compound; space group; method; computed smallest direct gap [eV]
Al3P2Sb; Imm2; DFT-HSE06; 1.309